{"formula": "ZrSiO4", "sg": "I41/amd", "case": "N on O's site, net spin 1 μB at charge +4 and 2 μB at charge +3", "xc": "r²SCAN", "remark": "it has rearranged away from the named sites; the same atoms are lower as another defect; one charge is never the lowest (negative U); from an extrapolated curve; such values missed their lab check", "relaxation energy (charge +4, from the geometry of charge +3) [eV]": 3.68}
{"formula": "first transition state encountered when aqueous F⁻ breaks the Ga-N bond of Ga(NH2)2(NH3)-NHGa(NH2)2(NH3) (a cluster representing GaN)", "case": "3 further explicit waters, etchant at 1 mol/L, a path on which the metal first binds the new group; at this point: Ga-F forms", "xc": "B3LYP-D4/C-PCM", "Ga-N distance (bond to the leaving group) [Å]": 2.035, "magnitude of the imaginary frequency [cm-1]": 104, "Ga-F distance (forming bond) [Å]": 2.464, "angle between the forming bond and the bond to the leaving group [degrees]": 77}
{"formula": "conversion of Br2 and AlCl2(NH2)(H2O) to NH2Br and AlBrCl2(H2O) in an aqueous medium", "case": "undissociated solutes at 1 mol L⁻¹ in pure water, no explicit solvent molecules", "xc": "DLPNO-CCSD(T)/CBS//B3LYP-D4 plus ωB97M-V/SMD solvation", "remark": "checked against only a few measurements", "Gibbs energy of reaction at 25 °C [kJ/mol]": 56.1}
{"formula": "amorphous Ga-Zn mixed oxide with a molar Ga-to-Zn ratio of 1:2", "case": "O atom (bonded to 2 Ga and 1 Zn; 3.22 Å from the defect) at an O vacancy holding one H (charge -1; as H on metal; the missing O was bonded to 1 Ga and 3 Zn; nearest metals Ga at 1.7 Å, Zn at 1.9 Å, Zn at 2.1 Å, Zn at 2.3 Å and Ga at 3.5 Å)", "xc": "LAK on r2SCAN geometries", "remark": "such values missed their lab check; a learned potential made the glass; metals trap two of the electrons, and in HSE06 such forms are almost never as stable as charge +1", "quadrupole coupling C_Q of ¹⁷O [MHz]": 3.86}
{"formula": "rutile (TiO2)", "case": "Au(Ti) defect, spin moment 1 μB at q = 0, 0 μB at q = -1, metastable structure at q = 0 and -1", "xc": "DD-r2SCAN", "remark": "one charge is never the lowest (negative U); depends on the cell's size; the host also self-traps holes; a lower state was found; such barriers missed their lab check, and real ones can be far lower", "Marcus capture barrier (hole capture at charge -1) [eV]": 0.26}
{"formula": "NiAl", "sg": "Pm-3m, #221", "case": "vacancy-assisted Ru migration, initial configuration Ru on Al site plus V(Al), ground-state pair has Ru shifted to the Ni site", "xc": "RPBE on r2SCAN geometries", "remark": "the same calculation in r2SCAN missed its lab check; a lower, disordered structure isn't counted; an upper bound", "activation energy of diffusion at a fixed vacancy concentration [eV]": 1.60}
{"formula": "reaction NiCp(NO)* → Ni(cyclo[CCHCHCHCH])(NO)* + H* on Ni-terminated δ-Ni2Si(100) (axes b < a < c) precovered with 13.4 Si per nm²", "case": "A = 1.05 nm²", "xc": "rev-vdW-DF2", "remark": "this method missed its lab check on clean surfaces' barriers; an adsorbed state may be short-lived; the surface itself rearranges", "activation barrier from the adsorbed reactant [eV]": 1.79}
{"formula": "a-InGaZnO4 (low density, 5.24 g/cc)", "case": "Zn atom (bonded to 5 O; 3.44 Å from the defect) at an O vacancy (charge +2; the missing O was bonded to 1 In and 2 Ga; nearest metals Ga at 2.0 Å, In at 2.6 Å, Zn at 2.8 Å, Ga at 2.8 Å and Ga at 3.2 Å)", "xc": "r²SCAN", "remark": "such values missed their lab check; a learned potential made the glass; includes a lasting rearrangement of the glass", "quadrupole coupling C_Q of ⁶⁷Zn [MHz]": -13.7, "field-gradient asymmetry η": 0.78}
{"formula": "β-Si3N4", "sg": "P63/m", "case": "Hg on Si's site, charge +1, spin 3/2, about C1 symmetry, nucleus: Si with 4 N at 1.71 to 1.74 Å, 1.74 Å from the atom with the most spin, the higher in isotropic coupling's size of 2 such", "xc": "HSE06", "remark": "the ground state is unsure", "net spin on the atom (in its Voronoi cell) [electrons]": 0.000, "net s spin on the atom (in its PAW sphere) [electrons]": -0.003, "net p spin on the atom (in its PAW sphere) [electrons]": -0.008, "net d spin on the atom (in its PAW sphere) [electrons]": 0.006}
{"formula": "the reaction WF6* → WF5* + F* on Si-terminated tetragonal WSi2(112) precovered with 7.2 H per nm²", "case": "1.24 nm² cell", "xc": "r2SCAN+rVV10//rev-vdW-DF2", "remark": "the same calculation in rev-vdW-DF2 missed its lab check on clean surfaces' barriers; the layer rearranges into a higher form than its reference, and a lower one may exist; only an estimate, as no saddle converged", "activation barrier from the adsorbed reactant [eV]": 0.69}
{"formula": "single interstitial Zn atom in a-Ru50Ta50", "case": "relaxation started from the biggest holes in the network, averaged over sites", "xc": "PBEsol on r2SCAN geometries", "remark": "not checked against measurements; a learned potential made the glass", "solution energy (against bulk Zn) [eV]": 0.28}
{"formula": "initially bare MgO(100), after replacing 0.7 O per nm² by S", "case": "reaction O(surface) + H2S(g) → S(surface) + H2O(g), 1.41 nm² cell", "xc": "RPBE//r2SCAN+rVV10", "remark": "not checked against measurements", "mean reaction energy (from zero up to this coverage) [eV]": 0.27}
{"formula": "4H-SiC", "case": "H(i)–O(C), at the k site of the C sublattice, magnetization 1 μB (charge state 0) and 0 μB (charge state -1), metastable geometry in charge state 0", "xc": "DD-r2SCAN", "remark": "one vibration describes it poorly; such barriers missed their lab check, and real ones can be far lower", "classical capture barrier from the configuration-coordinate curves (electron capture at charge 0) [eV]": 0.68}
{"formula": "diamond (C)", "case": "O(C)–Mg(C), charge -1, spin 1/2, about Cs symmetry, nucleus: C with 4 C at 1.53 to 1.55 Å, 2.32 Å from the atom with the most spin, mean of 2 alike", "xc": "r2SCAN on HSE06 geometries", "remark": "in a test radical the isotropic part was over 25% off the all-electron value", "isotropic ¹³C hyperfine coupling a [MHz]": 46.9, "axial ¹³C hyperfine coupling b (A∥ = a + 2b) [MHz]": 5.06}
{"formula": "tetragonal rutile SnO2", "case": "Zn(Sn)–F(O), charge 0, spin 1/2, about Cs symmetry, nucleus: Sn with 6 O at 2.03 to 2.09 Å, 4.8 Å from the atom with the most spin, mean of 2 alike", "xc": "PBEsol on HSE06 geometries", "net spin on the atom (in its Voronoi cell) [electrons]": -0.001}
{"formula": "reaction Si2H6* + I* → SiH3SiH2* + HI* on Mo/Si-terminated tetragonal MoSi2(110)", "xc": "rev-vdW-DF2", "Si-H distance in the transition state (breaking bond) [Å]": 2.34, "H-I distance in the transition state (forming bond) [Å]": 1.70, "magnitude of the transition state's imaginary frequency (rigid slab) [cm-1]": 194, "net Bader charge on the adsorbate in the transition state [e]": -0.48, "zero-point correction to the forward barrier [eV]": -0.10}
{"formula": "amorphous Ga-Zn mixed oxide with a molar Ga-to-Zn ratio of 5:1", "case": "O atom (bonded to 3 Ga; 2.68 Å from the defect) at interstitial H (charge +1; as a hydroxyl; nearest metals Ga at 2.3 Å, Zn at 2.3 Å, Ga at 2.6 Å, Ga at 2.7 Å and Ga at 2.8 Å)", "xc": "HSE06 on r2SCAN geometries", "remark": "such values missed their lab check; a learned potential made the glass; includes a lasting rearrangement of the glass", "quadrupole coupling C_Q of ¹⁷O [MHz]": 5.95}
{"formula": "AsH3 on bare C-type (bixbyite) In2O3(111)", "case": "coverage 0.56 per nm², reacted: split into AsH2 (on O) and H (on O), 1 As-H bond opened", "xc": "rev-vdW-DF2//r2SCAN+rVV10", "remark": "not checked against measurements; electrons probably enter the slab's conduction band, so it's sensitive to the cell and method; other products may be lower", "reactive adsorption energy from the gas (negative if exothermic) [eV]": -1.93}
{"formula": "reaction MoO2I2(g) + SiHCl3(g) → MoO2(SiCl3)I(g) + HI(g)", "xc": "r2SCAN-D4//ωB97X-D3(BJ)", "remark": "not checked against measurements", "activation enthalpy at 298 K (from separated reactants, singlet path) [kJ/mol]": 163.2}
{"formula": "Si0.5Ge0.5(100)-(2×1), with one Cl on each dimer atom", "case": "C atom (in C4H10Al; bonded to 2 H, C and Al; one of 2 alike) of reacted AlEt3 (split into C4H10AlCl (with Cl from the slab, with no bond to the surface) and C2H5 (on Si)), coverage 0.82 per nm²", "xc": "r2SCAN+rVV10", "remark": "one random arrangement of the alloy; other products may be lower", "bond length C-H [Å]": 1.10, "bond length C-C [Å]": 1.53, "bond length C-Al [Å]": 1.96, "height above the adsorbate-free surface's top heavy atom [Å]": 3.0}
{"formula": "(101) surface of α-cristobalite SiO2 with 4.9 Q³ silanols per nm²", "case": "reaction O-H* + ZrBr4 → O-ZrBr3* + HBr (first ligand exchange), simulation cell of area 1.63 nm²", "xc": "r2SCAN+rVV10", "change in the cell's outward dipole (after the step, with any gaseous product gone, from the surface before the step) [e Å]": -0.22}
{"formula": "Pt2Al3", "sg": "P-3m1", "case": "free-standing 1.17 nm thick (10-10) film, 10 atomic layers, both faces Al-terminated, 300 K, current along [0001]", "xc": "PBEsol + non-self-consistent spin-orbit coupling on rescaled r2SCAN geometries", "remark": "not checked against measurements", "ballistic conductance per width [G₀/nm]": 3.34, "ballistic conductance per cross-sectional area [×10¹⁵ S/m²]": 0.222, "ratio to the bulk's ballistic conductance per area": 0.730, "ratio to the bulk's conductivity (at the same constant relaxation time)": 0.548}
{"formula": "neutral complex [Pt(NH3)2(OH)4] in water", "case": "geometry: octahedral, multiplicity: 1", "xc": "ωB97M-V/SMD//B3LYP-D4 with 12 explicit outer waters", "total intrinsic atomic orbital charge on the outer waters [e]": -0.42}
{"formula": "CH3CH2I* dissociation to CH2CH2I* + H* on F/Mo(110) with 10.7 F atoms/nm²", "case": "A = 1.12 nm²", "xc": "rev-vdW-DF2", "remark": "the layer has a lower arrangement that the search missed; the barrier may be too high, as the path starts above the reactants' lowest state; the layer rearranges into a higher form than its reference, and a lower one may exist", "C-H distance in the transition state (breaking bond) [Å]": 1.53, "magnitude of the transition state's imaginary frequency (rigid slab) [cm-1]": 1022, "net Bader charge on the adsorbate in the transition state [e]": -0.12, "zero-point correction to the forward barrier [eV]": -0.16}
{"formula": "elementary step Rh(hfac)(CO)2* → Rh(hfac)(CO)* + CO* on O-precovered Rh(111) (7.6 O/nm²)", "case": "1.57 nm² cell, hfac: hexafluoroacetylacetonate", "xc": "harmonic transition-state theory on rev-vdW-DF2", "remark": "this method missed its lab check on clean surfaces' barriers; the layer rearranges into a higher form than its reference, and a lower one may exist; the layer has a lower arrangement that the search missed; the search may have missed a lower arrangement of the layer; may be too fast, as any rise to the separated fragments isn't counted", "log10 of the forward rate constant in s⁻¹ (200 °C)": 7.8, "log10 of the forward rate constant in s⁻¹ (300 °C)": 8.7, "log10 of the forward rate constant in s⁻¹ (400 °C)": 9.4}
{"formula": "hydroxylated monoclinic HfO2(001), with 7.6 bridging OH per nm²", "case": "ordered monolayer of the aminosilane C16H37NSi (O-H* + R-SiMe2(NMe2) → O-SiMe2R* + HNMe2, R = dodecyl), 2.53 molecules per nm², 2 per cell", "xc": "rev-vdW-DF2", "number of gauche bonds in the tails [per cell]": 1, "mean number of bonds to the surface [per molecule]": 1, "mean bond length from the molecule's Si to the surface's O [Å]": 1.69}
{"formula": "GaN (hexagonal, P63mc) with 2.78% Cl occupancy on the N site (1.2×10²¹ cm⁻³)", "case": "periodic neutral impurities, r2SCAN lattice of the undoped host, spin-orbit coupling neglected", "xc": "HSE06 on r2SCAN geometries", "remark": "not checked against measurements", "shift of the valence band edge on doping (aligned at the host's cores) [eV]": -0.096, "spectral weight kept by the valence band edge [%]": 94, "share of the valence band edge on Cl [%]": 0.4, "shift of the conduction band edge on doping (aligned at the host's cores) [eV]": -0.309, "spectral weight kept by the conduction band edge [%]": 97, "share of the conduction band edge on Cl [%]": 0.8}
{"formula": "adsorbed SiH3Cl on the silicon-terminated (111) surface of C54-phase TiSi2 already bearing 8.8 bromine adatoms per square nanometer", "case": "A = 1.36 nm²", "xc": "RPBE//rev-vdW-DF2", "remark": "the same calculation in rev-vdW-DF2 missed its lab check on clean surfaces; the surface itself rearranges; the layer rearranges into a lower form than its reference; the search may have missed a lower arrangement of the layer; may include a further rebuilding of the surface; the layer is metastable", "adsorption energy (negative if bound) [eV]": 0.17}
{"formula": "Ru", "sg": "Fm-3m, #225", "case": "compressive loading in the [111] direction, uniaxial stress state", "xc": "r²SCAN", "remark": "past the first instability in r2SCAN", "transverse strain (along [1-10], at 16% compressive strain) [%]": 7.6}
{"formula": "a-In–Ga–Zn–O with cation ratio In:Ga:Zn = 2:1:1", "case": "O atom (neighbours Ga at 1.83 Å (which has 4 O), In at 2.10 Å (2 O), In at 2.12 Å (6 O); 3.21 Å from the defect) at an O vacancy holding one H (charge 0; as H on metal; the missing O was bonded to 1 In, 1 Ga and 1 Zn; nearest metals Ga at 1.7 Å, Zn at 1.9 Å, In at 2.5 Å, In at 3.7 Å and In at 3.9 Å)", "xc": "r²SCAN", "remark": "a learned potential made the glass; it may ionize in a larger cell; this form is never the stable one in HSE06", "net s spin on the atom (in its PAW sphere) [electrons]": 0.006, "net p spin on the atom (in its PAW sphere) [electrons]": 0.038}
{"formula": "a free-standing (100) film of 6 cation layers cut from polar orthorhombic (Pca21) HfO2", "case": "polar axis c, 1×2 cell, bare, doped with 1 Zr for Hf per 51 Å² cell, dopants in the second cation layer", "xc": "LDA on r2SCAN+rVV10 geometries", "remark": "the same calculation in r2SCAN+rVV10 missed its lab check", "segregation energy from the film's middle (negative if favorable) [eV per Zr]": -0.022}
{"formula": "zincblende ZnS", "case": "H(i)–Al(Zn), charge 0, C3v symmetry, local vibrational mode: the 3rd highest of 5, 2-fold degenerate", "xc": "r²SCAN", "harmonic wavenumber [cm-1]": 425, "harmonic wavenumber (64-site cell, one k-point) [cm-1]": 423}